Computed values

| compound | space group | functional | Li-site bond length averaged over the 10 nearest neighbours [Å] |
|---|---|---|---|
| monoclinic Li₃AuH₄O₄ | Cm | DFT-PBEsol | 2.269 |